DFT (r2SCAN) run on TiZrO4 (C2/m) finished: minimum distance from Ti to its nearest neighbors = 1.826 Å, maximum first-shell bond length around titanium = 2.164 Å
DFT-PBEsol run on Mg2CoZn3 (R-3m) (remark: without LO-TO splitting) finished: highest phonon wavenumber at q = 0 (without LO–TO splitting) = 311 cm^-1